First-principles data

With PBE, we obtain for tetragonal KNi2PBr (I4mm, tetragonal) (at 1 GPa) a near-Fermi-level density of states (DOS, window half-width ≈ 0.2 eV) of 0.701 states/eV per atom.
With PBEsol0, we obtain for 4H-Ge (+3% biaxial strain in the (10-10) plane, other dimensions held) a calculated VBM–CBM gap of 0.8 eV.